Simulation summary

MgO, N–vacancy complex (N_O–v_Mg), charge 0, spin 1/2, about Cs symmetry, nucleus: Mg with 5 O at 1.96 to 2.14 Å and 1 N at 2.10 Å, 2.1 Å from the atom with the most spin; HSE06 (remark: this charge is never the stable one); magnesium-25 quadrupole coupling constant eQV_zz/h -5.85 MHz; asymmetry of the EFG tensor 0.88; spin density integrated over the atom's Voronoi cell 0.032 electrons; l = 0 projected spin population in the atom's PAW sphere -0.002 electrons; site-projected net spin of p character (PAW sphere) 0.004 electrons; d-projected spin magnetization within the atom's PAW sphere 0.007 electrons
gaseous SiF(NMe2)3, name: tris(dimethylamino)fluorosilane; G0W0@ωB97X-D3(BJ)//ωB97X-D3(BJ) (remark: not checked against measurements); ionization energy of occupied level 14, counted from the highest, degenerate levels grouped 20.3 eV; ionization energy of occupied level 15, counted from the highest, degenerate levels grouped 21.3 eV; ionization energy of occupied level 16, counted from the highest, degenerate levels grouped 22.9 eV; ionization energy of occupied level 17, counted from the highest, degenerate levels grouped 27.5 eV; ionization energy of occupied level 18, counted from the highest, degenerate levels grouped 28.1 eV; ionization energy of occupied level 19, counted from the highest, degenerate levels grouped 36.2 eV